Compound  Space group  System  Theory  Remark  Result
MnP-type palladium monosilicide  -  -  r2SCAN + spin-orbit coupling  not checked against measurements  ballistic conductance per area (across the (001) plane) 0.456 ×10¹⁵ S/m²; ballistic conductance per area (across the (100) plane) 0.609 ×10¹⁵ S/m²; ballistic conductance per area (across the (010) plane) 0.487 ×10¹⁵ S/m²; ballistic conductance per area (across the (110) plane) 0.538 ×10¹⁵ S/m²; ballistic conductance per area (across the (101) plane) 0.578 ×10¹⁵ S/m²; ballistic conductance per area (across the (011) plane) 0.495 ×10¹⁵ S/m²
ZrSb2  Pnnm  r2SCAN structure, axes c < a < b  r2SCAN + spin-orbit coupling  -  ballistic conductance per area (across the (111) plane) 0.0848 ×10¹⁵ S/m²
Cs₂In₃  I4/mmm, no. 139  r2SCAN-optimized geometry  r2SCAN meta-GGA  its Fermi surface is small, so slight doping could change this greatly; it has a gap, or nearly one, in some functional, so may be no metal  ballistic conductance per area (across the (001) plane) 0.00290 ×10¹⁵ S/m²; ballistic conductance per area (across the (100) plane) 0.0113 ×10¹⁵ S/m²; ballistic conductance per area (across the (110) plane) 0.0107 ×10¹⁵ S/m²; ballistic conductance per area (across the (101) plane) 0.0105 ×10¹⁵ S/m²; ballistic conductance per area (across the (111) plane) 0.0103 ×10¹⁵ S/m²
ClHSc  R3̄m, no. 166  r2SCAN-optimized geometry  r2SCAN meta-GGA  without dispersion, so weakly bound layers or chains may lie too far apart  ballistic conductance per area (across the (0001) plane) 0.00696 ×10¹⁵ S/m²; ballistic conductance per area (across the (10-10) plane) 0.129 ×10¹⁵ S/m²; ballistic conductance per area (across the (11-20) plane) 0.129 ×10¹⁵ S/m²; ballistic conductance per area (across the (10-11) plane) 0.128 ×10¹⁵ S/m²
MoIr3  P63/mmc  r2SCAN structure  r2SCAN + spin-orbit coupling  -  ballistic conductance per area (across the (0001) plane) 0.731 ×10¹⁵ S/m²; ballistic conductance per area (across the (10-10) plane) 0.717 ×10¹⁵ S/m²; ballistic conductance per area (across the (11-20) plane) 0.708 ×10¹⁵ S/m²; ballistic conductance per area (across the (10-11) plane) 0.804 ×10¹⁵ S/m²
AgMgY  P6̄2m, no. 189  r2SCAN-optimized geometry  r2SCAN meta-GGA  -  ballistic conductance per area (across the (0001) plane) 0.638 ×10¹⁵ S/m²; ballistic conductance per area (across the (10-10) plane) 0.361 ×10¹⁵ S/m²; ballistic conductance per area (across the (11-20) plane) 0.363 ×10¹⁵ S/m²; ballistic conductance per area (across the (10-11) plane) 0.624 ×10¹⁵ S/m²
Li2AgSn  F-43m  -  LAK  not checked against measurements  ballistic conductance per area (across the (001) plane) 0.611 ×10¹⁵ S/m²; ballistic conductance per area (across the (110) plane) 0.610 ×10¹⁵ S/m²; ballistic conductance per area (across the (111) plane) 0.626 ×10¹⁵ S/m²; ballistic conductance per area (mean over all planes) 0.616 ×10¹⁵ S/m²
ruthenium  -  -  r2SCAN (VASP)  not checked against measurements  ballistic conductance per area (across the (0001) plane) 1.68 ×10¹⁵ S/m²; ballistic conductance per area (across the (10-10) plane) 1.41 ×10¹⁵ S/m²; ballistic conductance per area (across the (11-20) plane) 1.47 ×10¹⁵ S/m²; ballistic conductance per area (across the (10-11) plane) 1.61 ×10¹⁵ S/m²; ballistic conductance per area (mean over all planes) 1.62 ×10¹⁵ S/m²
P₂Sc₃  Pnma, no. 62  r2SCAN-relaxed structure, b < a < c  LAK  -  ballistic conductance per area (across the (111) plane) 0.322 ×10¹⁵ S/m²
CRu₃Zr  Pm3̄m, no. 221  r2SCAN-optimized geometry  r2SCAN meta-GGA  -  ballistic conductance per area (across the (001) plane) 0.479 ×10¹⁵ S/m²; ballistic conductance per area (across the (110) plane) 0.440 ×10¹⁵ S/m²; ballistic conductance per area (across the (111) plane) 0.451 ×10¹⁵ S/m²
In₂IrLi  Fm3̄m, no. 225  r2SCAN-optimized geometry  r2SCAN meta-GGA  -  ballistic conductance per area (across the (001) plane) 0.779 ×10¹⁵ S/m²; ballistic conductance per area (across the (110) plane) 0.759 ×10¹⁵ S/m²; ballistic conductance per area (across the (111) plane) 0.771 ×10¹⁵ S/m²
Hf₃P₂  Pnma, no. 62  r2SCAN-optimized geometry with lattice parameters b < c < a  r2SCAN + spin-orbit coupling  -  ballistic conductance per area (across the (111) plane) 0.233 ×10¹⁵ S/m²